compound; case; theory; remark; energy difference from the polar phase [meV per 10-atom cell]
CuBiP2S6 monolayer, CuInP2S6 structure type; in a form with the mobile ion in the middle plane, moved towards the phosphorus, on the polar form's lattice; DFT-LDA; not checked against measurements; 194.80
AgLaP2Se6 monolayer, CuInP2S6 structure type; in a form with no polar shift, on its own relaxed lattice; GGA-PBEsol; not checked against measurements; 205.86